DFT results

surface reaction MoF6(a) → MoF5(a) + F(a) on the Si termination of tetragonal MoSi2(112) in the presence of 14.5 preadsorbed F atoms per nm², 1.24 nm² of surface per periodic cell / RPBE//rev-vdW-DF2 (remark: the layer has a lower arrangement that the search missed; the surface itself rearranges; counts from the reactant's rearranged layer; the top may be too high, as its layer is in a higher form than the reactant's; may include a further rebuilding of the surface; any barrier to entering the layer is left out; no saddle was found on the path) / barrier along the proposed path, relative to the gas-phase reactant 0.65 eV
reaction Al(CH3CH(CH2)CH3)3* → Al(CH3CH(CH2)CH3)2* + CH3CH(CH2)CH3* on Al-terminated θ-CuAl2(001) precovered with 1.1 iPr-amd per nm², 1.83 nm² cell, iPr-amd: N,N'-diisopropylacetamidinate / optB88-vdW//rev-vdW-DF2 (remark: the same calculation in rev-vdW-DF2 missed its lab check on clean surfaces' barriers; the layer rearranges into a higher form than its reference, and a lower one may exist; the barrier may be far too high, as the top wasn't joined to the reactant; any barrier to entering the layer is left out; no saddle, as the path falls straight to the products) / barrier along the proposed path, relative to the gas-phase reactant -0.57 eV
splitting of surface-bound TiBr4 into surface-bound TiBr3 and one bromine adatom on the Si termination of C54-TiSi2(111) precovered with N(CH3)2 at an areal density of 3.7 nm⁻², 1.36 nm² of surface per periodic cell / rev-vdW-DF2 (remark: this method missed its lab check on clean surfaces' barriers; the surface itself rearranges; the layer rearranges into a higher form than its reference, and a lower one may exist; the barrier may be far too high, as the top wasn't joined to the reactant; no saddle, as the path falls straight to the products) / barrier along the proposed path, relative to the gas-phase reactant 0.53 eV
reaction Ru(C6H6)(chd)* → Ru(C6H6)* + chd* on Ru(10-15) precovered with 5.9 O per nm², 1.69 nm² cell, chd: 1,3-cyclohexadiene / r2SCAN+rVV10//rev-vdW-DF2 (remark: the same calculation in rev-vdW-DF2 missed its lab check on clean surfaces' barriers; the barrier may be far too high, as the path may not begin at the reactant's lowest pose; the layer rearranges into a higher form than its reference, and a lower one may exist; the search may have missed a lower arrangement of the layer; no saddle was found on the path) / barrier along the proposed path, relative to the gas-phase reactant -2.75 eV / change in peak energy of the proposed reaction pathway from the clean surface, both referenced to the gas phase 1.52 eV
reaction NiCp(NO)* → Ni(Cp)* + NO* on Ni-terminated δ-Ni2Si(100) (axes b < a < c) precovered with 4.8 I per nm², 1.05 nm² of surface per periodic cell / RPBE//rev-vdW-DF2 (remark: no saddle was found on the path) / barrier along the proposed path, relative to the gas-phase reactant 0.92 eV
reaction Mo(CH2CHCH2)Cp(CO)2* → Mo(cyclo[CCHCHCHCH])(CH2CHCH2)(CO)2* + H* on Mo(321) precovered with 10.8 NH per nm², 1.67 nm² of surface per periodic cell / rev-vdW-DF2 (remark: this method missed its lab check on clean surfaces' barriers; the barrier may be far too high, as the top wasn't joined to the reactant; any barrier to entering the layer is left out; no saddle, as the path falls straight to the products) / barrier along the proposed path, relative to the gas-phase reactant 0.01 eV
the reaction Co(CH2CHCH2)(CO)3* → Co(CH2CHCH2)(CO)2* + CO* on Si-terminated CoSi2(111) precovered with 8.1 Cl per nm², 1.49 nm² cell / optB88-vdW//rev-vdW-DF2 (remark: the same calculation in rev-vdW-DF2 missed its lab check on clean surfaces' barriers; the layer rearranges into a higher form than its reference, and a lower one may exist; the barrier may be far too high, as the top wasn't joined to the reactant; any barrier to entering the layer is left out; no saddle, as the path falls straight to the products) / barrier along the proposed path, relative to the gas-phase reactant -0.20 eV
the reaction Sc(Me-amd)Cp2* → Sc(Me-amd)(Cp)* + (Cp)* on Al/Sc-terminated Al3Sc(111) precovered with 2.5 CH3CH(CH2)CH3 per nm², 2.03 nm² cell, Me-amd: N,N'-dimethylacetamidinate / RPBE//rev-vdW-DF2 (remark: the barrier may be far too high, as the path may not begin at the reactant's lowest pose; the barrier may be far too high, as the top wasn't joined to the reactant; any barrier to entering the layer is left out; no saddle, as the path falls straight to the products) / barrier along the proposed path, relative to the gas-phase reactant 2.60 eV
bond-breaking step BH3* → BH2* + H* on boron-precovered iridium (211), 3.7 B nm⁻², 1.09 nm² of surface per periodic cell / r2SCAN+rVV10//rev-vdW-DF2 (remark: the same calculation in rev-vdW-DF2 missed its lab check on clean surfaces' barriers; no saddle was found on the path; the top lies below the separated reactants or products) / barrier along the proposed path, relative to the gas-phase reactant -3.27 eV
Si3H8* dissociation into SiH3SiH2SiH2* and H* on Si-terminated NbSi2(10-12) with 6.5 preadsorbed Br atoms per nm², 1.53 nm² of surface per periodic cell / rev-vdW-DF2 (remark: this method missed its lab check on clean surfaces' barriers; the surface itself rearranges; the layer rearranges into a higher form than its reference, and a lower one may exist; the barrier may be far too high, as the top wasn't joined to the reactant; getting through the layer probably has a higher barrier; no saddle, as the path falls straight to the products) / barrier along the proposed path, relative to the gas-phase reactant -0.01 eV
the reaction Ni(acac)2* → Ni(acac)* + acac* on Al/Ni-terminated NiAl(110) precovered with 1.8 CH3CH(CH2)CH3 per nm², 1.64 nm² cell, acac: acetylacetonate / RPBE//rev-vdW-DF2 (remark: the barrier may be far too high, as the top wasn't joined to the reactant; no saddle, as the path falls straight to the products) / barrier along the proposed path, relative to the gas-phase reactant 1.14 eV